Simulation summary

reaction Ru(dmpd)* → Ru(CH3C(CH)CHC(CH2)CH3)* + H* on Ru(0001), dmpd: 2,4-dimethylpentadienyl by rev-vdW-DF2 → transition-state C–H bond length for the bond being broken 1.57 Å, TS imaginary mode frequency with a frozen slab (absolute value) 814 cm^-1, Q_ads^TS (Bader, net) -0.53 e, ZPE correction to E_a,fwd -0.17 eV